{"compound": "Ti2N", "space_group": "P-31m", "system": "(11-20) surface, 10.2 Å film", "method": "r²SCAN+D3(BJ)", "surface energy [J/m^2]": 3.24}
{"compound": "intermetallic MoCoGa", "space_group": "No. 216", "system": "(110) facet, 5.9 Å thin film", "method": "r2SCAN", "surface energy [J/m^2]": 2.70}